Computed values

Compound & Symmetry & Case & Method & Remark & Result \\
\hline
SnPt2Se6 & P-3m1 & +1.5% biaxial strain in the (0001) plane & r2SCAN+D3(BJ) & - & unit-cell edge length a 3.813 Å; c-axis lattice parameter 16.36 Å; ρ 7.923 g cm⁻³; mean distance to the closest neighbouring atom 2.591 Å; minimum first-shell distance around Se 2.529 Å; first-shell Se bond distance (max.) 2.710 Å \\
Al$_{3}$As$_{2}$Sb & P3m1 & - & PBEsol & without LO-TO splitting & maximum zone-center phonon frequency (no LO-TO splitting) 367 cm⁻¹ \\
CsRbLi$_{2}$Hg$_{2}$Te$_{4}$ & Cmm2 & - & HSE06 & doubtful: it includes the strain energy of another functional's geometry & ΔE$_{f}$ -0.85 eV/atom \\
Ga$_{3}$AlPAs$_{3}$ & Pmm2 & -1.5% biaxial strain in the (001) plane & r2SCAN & - & strain energy 4.158 meV/atom; average in-plane stress (tensile positive) -2.043 GPa \\